harmonic transition-state theory on rev-vdW-DF2 gives the reaction Ir(hfac)(CO)2* + O* → Ir(CF3C(O)CC(CF3)O)(CO)2* + OH* on Ir(100) (hfac: hexafluoroacetylacetonate) (remark: this method missed its lab check on barriers) a log10 k_fwd (s⁻¹ per site, unit coverages) at 200 °C of 2.9, a log10 k_fwd (s⁻¹ per site, unit coverages) at 300 °C of 4.7, a log10 k_fwd (s⁻¹ per site, unit coverages) at 400 °C of 6.0 and a base-10 logarithm of the per-site reverse rate constant in s⁻¹ at 300 °C and unit coverages of 1.0.
harmonic transition-state theory on RPBE//rev-vdW-DF2 predicts that the reaction Ru(CH3)Cp(CO)2* → RuCp(CO)2* + CH3* on Ru(0001) precovered with 7.5 NH per nm² (supercell area of 1.59 nm²) (remark: the layer has a lower arrangement that the search missed; may be too fast, as any rise to the separated fragments isn't counted) has a log10 of the reactive sticking coefficient at 300 °C, neglecting site blocking by the layer of -21.2.
r2SCAN+rVV10 gives the etch step (*Si)2(*SiI)SiI + Cl(g) → (*Si)2SiICl + *SiI• (Cl• breaking the Si-Si dimer bond) on I-terminated Si(100)-(2×1), one I per dimer atom (1.18 nm² supercell) (remark: not checked against measurements; includes the strain of a crowded layer; without the halogen atom's spin-orbit coupling) a binding energy of the reactant on the surface before reaction (negative if bound) of -0.95 eV.
RPBE//rev-vdW-DF2 gives the reaction MoO2(acac)2* → MoO2(acac)* + acac* on Mo(110) precovered with 11.4 Si per nm² (1.75 nm² cell, acac: acetylacetonate) (remark: the barrier may be too high, as the path starts above the reactants' lowest state; DFT didn't follow the whole path; it binds differently on the clean surface) a transition-state energy relative to that on the clean surface, both referenced to the gas phase of 2.69 eV.
HSE gives N on Ge's site next to a vacancy of Ge in diamond-cubic Ge (space group Fd-3m) (at the measured lattice, charge -2, spin 1/2, about Cs symmetry, nucleus: Ge with 4 Ge at 2.46 to 2.50 Å, 4.44 Å from the atom with the most spin, mean of 2 alike) (remark: probably depends on the cell's size; sensitive to the k-mesh; the isotropic part lacks core polarization) an isotropic ⁷³Ge hyperfine constant of -7.75 MHz and a uniaxial part (A∥ − A_iso)/2 of the Ge-73 hyperfine tensor of -0.86 MHz.
r2SCAN on r2SCAN+rVV10 geometries predicts that a surface Ga atom (bonded to 3 O, and to O of the adsorbate; 0.1 Å above the adsorbate-free surface's top heavy atom) beside intact adsorbed hexafluoroacetylacetone (enol) on bare β-Ga2O3(010) (coverage 0.73 per nm²) (remark: the surface is metastable, as it has a lower form; at best metastable, as a reacted form is lower; a bond of the surface opens) has a Bader charge on Ga in the ground state of 1.88 e and a final-state Bader charge of Ga, including the core-hole charge of 2.26 e.
harmonic transition-state theory on r2SCAN+rVV10//rev-vdW-DF2 predicts that Rh(CH2CHCH2)2* dissociation into Rh(CH2CHCH2)* and CH2CHCH2* on Rh(100) (remark: the same calculation in rev-vdW-DF2 missed its lab check on barriers) has a log10 kf(200 °C) in s⁻¹ of 9.5, a log10 kf(300 °C) in s⁻¹ of 10.1, a log10 kf(400 °C) in s⁻¹ of 10.5 and a base-10 logarithm of the per-site reverse rate constant in s⁻¹ at 300 °C and unit coverages of 9.4.
rev-vdW-DF2 predicts that Fe_4 cluster adsorbed on a freestanding MoS2 monolayer with a top-side S vacancy concentration of 1/16 (best structure from the search, no reaction with the substrate) (remark: the same calculation in r2SCAN+rVV10 missed its lab check; each separated part has a vacancy of its own; rests on an intact structure that is metastable against reacting with the surface) has an Eb/n relative to isolated adatoms (positive = attractive) of -0.16 eV, a detachment energy of one atom to an isolated adatom of -0.01 eV and a dissociation energy into adsorbed 2-atom and 2-atom clusters of 0.56 eV.
CCSD(T)//ωB97X-D3(BJ) gives the gas-phase dissociative electron attachment e⁻ + Ru(allyl)I(CO) → Ru(allyl)I⁻ + CO (remark: not checked against measurements; some of this molecule's thresholds have a large triples correction) a thermodynamic energy threshold E_thr at 0 K of 0.14 eV.
r2SCAN+rVV10 predicts that an isolated slab with 6 metal-atom layers built from bulk P42/nmc HfO2 in the (101) orientation (indexing cell: 3.6 × 3.6 × 5.2 Å, surfaces: bare, defects per 45 Å² cell: 1 Ca_Hf and 1 V_O, dopant position: outermost cation layer) (remark: not checked against measurements; includes the doped film's leaving its phase) has a layer-resolved mean bond-vector change on doping, cation layer 1 from the dopant side of 0.49 Å, a layer-resolved mean bond-vector change on doping, cation layer 2 from the dopant side of 0.48 Å, a layer-resolved mean bond-vector change on doping, cation layer 3 from the dopant side of 0.49 Å, a layer-resolved mean bond-vector change on doping, cation layer 4 from the dopant side of 0.49 Å, a layer-resolved mean bond-vector change on doping, cation layer 5 from the dopant side of 0.50 Å and a layer-resolved mean bond-vector change on doping, cation layer 6 from the dopant side of 0.48 Å.
ωB97M-V/SMD//B3LYP-D4 gives INT2, acid hydrolysis of the Si–O bond of cluster Si(OH)3–OSi(OH)2F (models SiO2) with H3O⁺ in water (3 further explicit waters, etchant at 1 mol/L, associative path; at this point: adduct) a Wiberg bond index of the Si–O bond to the leaving group of 0.37, an IAO charge on the central Si atom of 1.90 e and an IAO atomic charge on the departing O atom of -0.86 e.
PBEsol + dilute-defect thermodynamics predicts that Al6Re (space group Cmcm, orthorhombic) (0.2 at% Al above stoichiometry) (remark: the same calculation in r2SCAN missed its lab check on diffusion in compounds; a lower path may exist; may depend on the cell's size) has a Q_eff for b-axis diffusion via divacancies at 300 °C, E_f + Em of 4.59 eV.
PBEsol on r2SCAN geometries gives Fe on Ta's site in TaC (space group Fm-3m) a local magnetic moment on Fe of 2.50 μB.
r²SCAN predicts that CuSbP2S6 (monolayer, CuInP2S6-type) (antipolar ordering by rows (alternate rows reversed), polar-phase lattice) (remark: not checked against measurements) has a ΔE relative to the polar state of -0.6 meV per 10-atom cell.
PBEsol on HSE06 geometries gives Ir on Ti's site in rutile TiO2 (space group P42/mnm) (charge +1, spin 1, about D2h symmetry, nucleus: Ir with 6 O at 1.91 to 1.97 Å, part of the defect and with the most spin) a net spin within the atom's Voronoi cell of 0.964 electrons.
HSE predicts that Nb on Hf's site next to Y on Hf's site in monoclinic HfO2 (space group P21/c) (charge -1, spin 1/2, about C1 symmetry, nucleus: O with 3 Hf at 2.10 to 2.28 Å and 1 Nb at 2.22 Å, 2.22 Å from the atom with the most spin) (remark: the sign means little, as η is near 1) has a nuclear quadrupole coupling constant of ¹⁷O of 1.11 MHz and an EFG asymmetry parameter η of 0.93.
HSE06 ΔSCF on r2SCAN geometries predicts that an In atom (with a share of the trapped electrons; neighbours O at 2.10, 2.17 and 2.21 Å; nearest metal In at 2.82 Å; 3.06 Å from the defect) at interstitial H (charge -1; as a hydroxyl; nearest metals In at 2.6 Å, In at 2.8 Å, In at 2.8 Å, In at 2.8 Å and In at 2.8 Å) in indium zinc oxide (amorphous, 5 In per 1 Zn) (remark: not checked against measurements; a learned potential made the glass; it may ionize in a larger cell; metals trap two of the electrons, and in HSE06 such forms are almost never as stable as charge +1; includes a lasting rearrangement of the glass; without the cell's charged background, about 0.2 eV higher per unit of positive charge) has an In 3d XPS binding energy shift vs. the mean over In atoms in the defect-free film of -0.34 eV.
LAK on r2SCAN geometries gives P-4m2 Si3Ge with 3.8×10²⁰ As atoms/cm³ occupying 1.04% of the Si positions (ordered alloy, periodic neutral dopants, site beside 2 Si and 2 Ge, undoped r2SCAN lattice, site symmetry mm2, no SOC) (remark: not checked against measurements; another form is close in energy, and other methods may prefer it) a VBM shift upon doping, with host-core alignment of -0.025 eV, a Bloch spectral weight of the VB edge of 99 %, an As-projected weight of the valence-band edge of 0.6 %, a ΔEC on doping (host-core aligned) of -0.030 eV, a spectral weight retained by the conduction band edge of 99 % and a proportion of the CBM wavefunction residing on As of 1.3 %.
r²SCAN predicts that a Zn atom (with a share of the trapped electrons; neighbours O at 2.06 and 2.08 Å; nearest metal Zn at 2.53 Å; 1.34 Å from the defect) at an O vacancy with one H 3.4 Å away (charge -1; as H on metal; the missing O was bonded to 2 Ga and 2 Zn; the metals nearest to the vacant site are Zn at 1.3 Å, Zn at 1.6 Å, Ga at 2.3 Å, In at 2.8 Å and Ga at 3.2 Å) in amorphous InGaZnO4 (cooled at 3 K/ps) (remark: a learned potential made the glass; it may ionize in a larger cell; metals trap two of the electrons, and in HSE06 such forms are almost never as stable as charge +1) has a defect-induced increase in the s-electron population of the atom's sphere of 0.13.
LAK on r2SCAN geometries predicts that GaAs (F-43m) with Sn on 3.12% of the As sites (6.9×10²⁰ cm⁻³) (periodic array of neutral dopants, at the undoped r2SCAN lattice, no spin-orbit coupling) (remark: the same calculation in HSE06 missed its lab check) has a shift of the absorption edge to higher energy of 0.178 eV.
PBEsol on HSE06 geometries gives a Ga_Hf-Ga_Hf pair in ordered Hf0.5Zr0.5O2 (space group Pc, monoclinic) (polar orthorhombic phase, Hf and Zr in alternate (001) planes, charge -1, spin 1/2, about C1 symmetry, nucleus: Hf with 7 O at 2.04 to 2.31 Å, 3.6 Å from the atom with the most spin) (remark: this charge is never the stable one) a net spin within the atom's Voronoi cell of 0.001 electrons.
PBEsol on r2SCAN geometries gives Ru_Si in NbSi2 (space group P6222, hexagonal) (Δμi ≤ 0 and vacancy E_f ≥ 0 as the only bounds on the rich limits, no limits from other compounds) (remark: not checked against measurements) a solution energy of Ru under Nb-rich conditions, relative to bulk Ru of 1.07 eV and a solution energy of Ru under Si-rich conditions, relative to bulk Ru of 2.06 eV.
r2SCAN+rVV10 gives W_5 cluster on TiN(111) with NH at 100% of the next-layer N sites (remark: an idealized termination; this method missed its lab check; reactions weren't searched for, so a lower one may exist) an energy of the surface-bond-breaking configuration relative to the lowest-energy intact configuration of -7.43 eV.
LDA on r2SCAN+rVV10 geometries gives a shorted capacitor of polar (Pca21) Hf0.5Zr0.5O2 (001) between Mo(110) electrodes (8 cation planes thick, ordered alloy, bcc Mo strained to fit the film, abrupt single-domain model, polarization counted from cubic fluorite, with Ti in place of the metal of the electrode's first plane at its top interface, at the top electrode) (remark: the same calculation in r2SCAN+rVV10 missed its lab check; a band edge is near the Fermi level in r2SCAN+rVV10, so carriers may spill into the film; electrons in the film probably pin an interface's barrier; includes any change in the interface's bonding) a Φn(P away from electrode) − Φn(P toward electrode) of 0.61 eV.
PW6B95-D3(BJ)//ωB97X-D3(BJ) predicts that SiF4 + CH3CH2OH → SiF3OCH2CH3 + HF (gas-phase protonolysis) has a ΔH_rxn at 298 K of 24.7 kJ mol⁻¹.
r2SCAN+rVV10//rev-vdW-DF2 gives SiH2Cl2* → SiHCl2* + H* on a RuSi(110) slab (CsCl type, Ru/Si-terminated) with a preadsorbed Cl coverage of 7.2 nm⁻² (supercell area of 0.97 nm²) (remark: the same calculation in rev-vdW-DF2 missed its lab check on clean surfaces' barriers; the layer rearranges into a higher form than its reference, and a lower one may exist; the surface itself rearranges) a barrier height from the adsorbed reactant to the transition state of 0.46 eV.
GGA-PBEsol predicts that the band of the antisymmetric N-H stretch of weakly hydrogen-bonded NH2 bonded to Hf and Si (one mode per cell) at the reacting site after the step N-H* + HfCl4 → N-HfCl3* + HCl on amorphous Si3N4 with 4.3 NH2/nm² and 4.3 NH/nm² (1.2 nm² surface cell) (remark: not checked against measurements; one small patch, and a learned potential made the glass; the product may have lower forms; rough, from few k-points) has an IR intensity per cell summed over both in-plane directions of 120 km/mol.
ωB97M-V/SMD//B3LYP-D4 with 12 explicit outer waters gives the aqueous species Cu(C4H2O4)(H2O)3⁻ (tetrahedral, singlet, ligand bound by 1 carboxyl O; ligand, in any protonation state: maleate) a net intrinsic atomic orbital charge of the outer-sphere water molecules of -0.34 e.
HSE06 ΔSCF on r2SCAN+rVV10 geometries gives a surface F atom (bonded to Al, and to Al of the adsorbate; 0.1 Å below the adsorbate-free surface's top heavy atom; one of 2 alike) beside intact adsorbed AlCl3 on AlN(0001) with a 3:4 ratio of adsorbed F to top-layer Al (coverage = 1.00/nm2) (remark: its lab check passed, but had no case like this; the slab has an unscreened polarization field; partly dissociated, with a bond stretched by over 18%; the slab's own field lowers the top's lines by roughly 0.55 eV against the substrate's; at best metastable, as a reacted form is lower; a bond of the surface opens) a F 1s BE (vs. E_vac of the adsorbate-free surface, one-point calibration to experiment) of 693.48 eV.
r²SCAN predicts that La dissolved in IrSi (space group Pnma, orthorhombic) (Δμi ≤ 0 and vacancy E_f ≥ 0 as the only bounds on the rich limits, no limits from other compounds) (remark: this method missed its lab check; may not be converged with the cell's size; this route is in doubt) has an activation energy for Si-vacancy-mediated diffusion at equilibrium under Ir-rich conditions, referenced to the most stable site of 1.67 eV and an equilibrium Ea for Si-vacancy-assisted diffusion from the ground-state site, Si-rich of 4.85 eV.
rev-vdW-DF2 predicts that Re_In defect in a free-standing InSe monolayer (remark: not checked against measurements) has a formation energy, neutral charge state, elemental references hcp Re and solid In of 3.88 eV.
r2SCAN with a full core hole predicts that an O atom (neighbours Zn at 1.84 Å (which has 3 O), Zn at 1.89 Å (4 O), In at 2.02 Å (5 O); 3.56 Å from the defect) at an O vacancy (charge 0; the missing O was bonded to 1 In and 3 Zn; nearest metals Zn at 1.7 Å, In at 2.4 Å, Zn at 2.4 Å, Zn at 2.7 Å and Zn at 3.0 Å) in indium zinc oxide (amorphous, 1 In per 2 Zn) (spectrum broadened by 1 eV, photon energies calibrated using the experimental ZnO peak) (remark: such values missed their lab check; a learned potential made the glass) has a rising-edge energy at 0.25 Mb in the O K-edge absorption spectrum of 531.47 eV, a center of gravity of the O K-edge absorption from 528 to 548 eV of 538.59 eV, an O K-edge XAS peak position (1st of 3 peaks) of 532.9 eV, a position of the 2nd of 3 oxygen K-edge absorption peaks of 537.3 eV and an energy position of peak 3 of 3 in the O K-edge absorption spectrum of 540.0 eV.